When a complex of a substitutional scandium impurity at the hafnium site and an interstitial hydrogen atom in ferroelectric orthorhombic hafnia (charge -1, spin 1/2, about C1 symmetry, nucleus: Hf with 7 O at 2.03 to 2.27 Å, 4.71 Å from the atom with the most spin) is calculated with DD-PBE0 on HSE06 geometries (remark: this charge is never the stable one; the electron may be partly the host's own), the net unpaired spin inside the atomic Voronoi polyhedron is 0.006 electrons.
When a complex of substitutional gold and an interstitial lithium atom in silicon (Si) (charge -1, spin 1/2, about C1 symmetry, nucleus: Si with 3 Si at 2.34 to 2.37 Å, 1 Au at 2.44 Å and 1 Li at 2.71 Å, with the most spin) is calculated with HSE06, the net unpaired spin inside the atomic Voronoi polyhedron is 0.251 electrons, the l = 0 projected spin population in the atom's PAW sphere is 0.021 electrons and the spin-up minus spin-down p occupation in the atom's PAW sphere is 0.095 electrons.
When Mg on Si's site next to vanadium (V, which isn't a vacancy) on Si's site in 4H-SiC in P63mc (4H polytype, charge 0, spin 1/2, on the hexagonal site of Si and the quasi-cubic site of Si, about C1 symmetry, nucleus: V with 4 C at 1.82 to 1.94 Å, part of the defect, 4.98 Å from the atom with the most spin) is calculated with DD-PBE0 on HSE06 geometries, the net unpaired spin inside the atomic Voronoi polyhedron is 0.002 electrons.